Simulation summary

ordered Zr0.5Ti0.5Ge2 (space group P2/c, monoclinic), superlattice, 2/2 stacking by r²SCAN -> mean distance from Ti to its 10 nearest neighbours 2.817 Å, mean distance from Zr to its 10 nearest neighbours 2.886 Å